* the reaction Rh(acac)(cod)* → Rh(cyclo[CH2CH2CHCHCH2CHCHCH])(acac)* + H* on Rh(211) precovered with 5.6 CH3 per nm², 1.78 nm² cell, acac: acetylacetonate, cod: 1,5-cyclooctadiene: r2SCAN+rVV10//rev-vdW-DF2 (remark: the same calculation in rev-vdW-DF2 missed its lab check on clean surfaces' barriers; the clean surface was searched harder than the layer; the slab's lower magnetic state isn't used; it binds differently on the clean surface) ΔEa,app (covered − clean), with gas-phase reference states 3.32 eV
* the reaction Ru(acac)2(CO)2* → Ru(acac)(CO)2* + acac* on Ru(10-15) precovered with 4.1 CH3 per nm², 1.69 nm² cell, acac: acetylacetonate: r2SCAN+rVV10//rev-vdW-DF2 (remark: the same calculation in rev-vdW-DF2 missed its lab check on clean surfaces' barriers; the clean surface was searched harder than the layer; DFT didn't follow the whole path; the clean surface's value is doubtful) ΔEa,app (covered − clean), with gas-phase reference states 1.46 eV
* H2O* + Cl* → HCl* + OH* on Mo(321) predosed to 7.2 Cl per nm², simulation cell of 1.11 nm² in the surface plane: optB88-vdW//rev-vdW-DF2 (remark: the same calculation in rev-vdW-DF2 missed its lab check on clean surfaces' barriers; it binds differently on the clean surface) ΔEa,app (covered − clean), with gas-phase reference states 0.71 eV
* the reaction Sc(N(CH3)2)3* → Sc(N(CH3)2)2* + N(CH3)2* on Al/Sc-terminated Al3Sc(111) precovered with 6.9 CH3 per nm², 2.03 nm² cell: optB88-vdW//rev-vdW-DF2 (remark: the same calculation in rev-vdW-DF2 missed its lab check on clean surfaces' barriers; getting through the layer probably has a higher barrier; it binds differently on the clean surface) ΔEa,app (covered − clean), with gas-phase reference states 1.56 eV
* Al(CH3)2Cl* → Al(CH3)2* + Cl* step on a NiAl(110) slab with Al/Ni termination and 1.2 iPr-dad per nm² already adsorbed, 1.64 nm² cell, iPr-dad: 1,4-diisopropyl-1,4-diazabutadiene: RPBE//rev-vdW-DF2 (remark: the saddle has no imaginary mode on a rigid slab; the clean surface's cell may differ in width) ΔEa,app (covered − clean), with gas-phase reference states 0.27 eV
* IrF6(ads) → IrF5(ads) + F(ads) on Ir(211) at an O precoverage of 7.3 nm⁻², simulation cell of 1.09 nm² in the surface plane: rev-vdW-DF2 (remark: this method missed its lab check on clean surfaces' barriers; the layer rearranges into a higher form than its reference, and a lower one may exist; it binds differently on the clean surface) ΔEa,app (covered − clean), with gas-phase reference states 2.25 eV
* elementary step Cu(hfac)(cod)* → Cu(cyclo[CH2CH2CHCHCH2CHCHCH])(hfac)* + H* on θ-CuAl2(001) (Al termination) precovered with 3.8 C2H5/nm², 1.83 nm² cell, cod: 1,5-cyclooctadiene, hfac: hexafluoroacetylacetonate: rev-vdW-DF2 (remark: this method missed its lab check on clean surfaces' barriers; the surface itself rearranges; the layer rearranges into a higher form than its reference, and a lower one may exist; it binds differently on the clean surface) ΔEa,app (covered − clean), with gas-phase reference states 0.98 eV
* Cl elimination from adsorbed SiCl4 to adsorbed SiCl3 on Si-terminated RhSi(011) (MnP-type, lattice axes b < a < c) carrying 20.2 Rh/nm², simulation cell of 1.58 nm² in the surface plane: optB88-vdW//rev-vdW-DF2 (remark: the same calculation in rev-vdW-DF2 missed its lab check on clean surfaces' barriers; the saddle is mainly another motion than the bond's breaking; it binds differently on the clean surface) ΔEa,app (covered − clean), with gas-phase reference states -1.03 eV
* the reaction W(CH3)6* → W(CH2)(CH3)5* + H* on Si-terminated tetragonal WSi2(112) precovered with 18.5 W per nm², 1.24 nm² cell: optB88-vdW//rev-vdW-DF2 (remark: the same calculation in rev-vdW-DF2 missed its lab check on clean surfaces' barriers; the layer is metastable; only an estimate, as no saddle converged; the clean surface's value is doubtful; further bonds break past the saddle; it binds differently on the clean surface) ΔEa,app (covered − clean), with gas-phase reference states -4.44 eV
* the reaction SiHCl3* → SiCl3* + H* on Ni/Si-terminated NiSi(111) precovered with 1.9 Me-amd per nm², 1.54 nm² cell, Me-amd: N,N'-dimethylacetamidinate: rev-vdW-DF2 (remark: this method missed its lab check on clean surfaces' barriers; the layer rearranges into a higher form than its reference, and a lower one may exist; the search may have missed a lower arrangement of the layer; the clean surface's cell may differ in width) ΔEa,app (covered − clean), with gas-phase reference states 0.03 eV
* reaction SiH2I2* → SiH2I* + I* on Si-terminated IrSi(011) (axes b < a < c) precovered with 2.5 CH2CHCH2 per nm², simulation cell of 1.57 nm² in the surface plane: r2SCAN+rVV10//rev-vdW-DF2 (remark: the same calculation in rev-vdW-DF2 missed its lab check on clean surfaces' barriers; the saddle is mainly another motion than the bond's breaking; it binds differently on the clean surface; the clean surface's value is doubtful) ΔEa,app (covered − clean), with gas-phase reference states 0.95 eV
* reaction Mo((CH3)3CN)2(N(CH3)2)2* → Mo((CH3)3CN)(N(CH3)2)2* + (CH3)3CN* on Si-terminated tetragonal MoSi2(112) precovered with 4.8 H per nm², simulation cell of 1.65 nm² in the surface plane: optB88-vdW//rev-vdW-DF2 (remark: the same calculation in rev-vdW-DF2 missed its lab check on clean surfaces' barriers; the clean surface was searched harder than the layer; the clean surface's value is doubtful) ΔEa,app (covered − clean), with gas-phase reference states 0.17 eV
* reaction Ni(CH2CHCH2)(Cp)* → Ni(cyclo[CCHCHCHCH])(CH2CHCH2)* + H* on Ni-terminated δ-Ni2Si(100) (axes b < a < c) precovered with 4.8 I per nm², simulation cell of 1.05 nm² in the surface plane: r2SCAN+rVV10//rev-vdW-DF2 (remark: the same calculation in rev-vdW-DF2 missed its lab check on clean surfaces' barriers; the layer rearranges into a higher form than its reference, and a lower one may exist; it binds differently on the clean surface) ΔEa,app (covered − clean), with gas-phase reference states 2.57 eV
* reaction Ti(C6H6)2* → Ti(cyclo[CCHCHCHCHCH])(C6H6)* + H* on Si-terminated C54-TiSi2(111) precovered with 1.7 C6H6 per nm², simulation cell of 1.82 nm² in the surface plane: optB88-vdW//rev-vdW-DF2 (remark: the same calculation in rev-vdW-DF2 missed its lab check on clean surfaces' barriers; the barrier may be too low, as DFT didn't follow the whole path; it binds differently on the clean surface) ΔEa,app (covered − clean), with gas-phase reference states -0.34 eV
* adsorbed MoCl5 reacting with adsorbed Si to give adsorbed MoCl4 plus adsorbed SiCl on the Si-terminated (110) surface of Mo3Si precovered with 8.9 Si per nm², simulation cell of 1.35 nm² in the surface plane: rev-vdW-DF2 (remark: this method missed its lab check on clean surfaces' barriers) ΔEa,app (covered − clean), with gas-phase reference states 1.32 eV
* Br transfer to the surface (TiBr4* → TiBr3* + Br*) on the Al-terminated Al3Ti(110) slab with a preadsorbed H layer of 17.1 atoms nm⁻², simulation cell of 1.4 nm² in the surface plane: optB88-vdW//rev-vdW-DF2 (remark: the same calculation in rev-vdW-DF2 missed its lab check on clean surfaces' barriers; the layer rearranges into a higher form than its reference, and a lower one may exist; the search may have missed a lower arrangement of the layer; it binds differently on the clean surface; the clean surface's value is doubtful) ΔEa,app (covered − clean), with gas-phase reference states 1.18 eV
* reaction Co(EtCp)2* → Co(EtCp)* + (EtCp)* on Si-terminated CoSi2(111) precovered with 2.7 N(CH3)2 per nm², simulation cell of 1.49 nm² in the surface plane: optB88-vdW//rev-vdW-DF2 (remark: the same calculation in rev-vdW-DF2 missed its lab check on clean surfaces' barriers; the clean surface's value is doubtful) ΔEa,app (covered − clean), with gas-phase reference states 0.68 eV
* reaction PtCl2(CO)2* → PtCl2(CO)* + CO* on Si-terminated PtSi(011) (axes b < a < c) precovered with 2.5 H per nm², simulation cell of 1.58 nm² in the surface plane: optB88-vdW//rev-vdW-DF2 (remark: the same calculation in rev-vdW-DF2 missed its lab check on clean surfaces' barriers; a lower path, on which other bonds change too, may exist; the clean surface's value is doubtful) ΔEa,app (covered − clean), with gas-phase reference states 0.15 eV
* I transfer to the surface (SiI3OCH3* → SiI2OCH3* + I*) on the Si-terminated NbSi2(10-12) slab with a preadsorbed O layer of 11.7 atoms nm⁻², simulation cell of 1.53 nm² in the surface plane: rev-vdW-DF2 (remark: this method missed its lab check on clean surfaces' barriers; the layer has a lower arrangement that the search missed; the surface itself rearranges; the layer rearranges into a higher form than its reference, and a lower one may exist; may include a further rebuilding of the surface; it binds differently on the clean surface) ΔEa,app (covered − clean), with gas-phase reference states 0.62 eV
* the reaction SiHCl3* → SiCl3* + H* on Ru/Si-terminated CsCl-type RuSi(110) precovered with 14.4 Si per nm², 0.97 nm² cell: r2SCAN+rVV10//rev-vdW-DF2 (remark: the same calculation in rev-vdW-DF2 missed its lab check on clean surfaces' barriers; the clean surface's value is doubtful; it binds differently on the clean surface) ΔEa,app (covered − clean), with gas-phase reference states 0.97 eV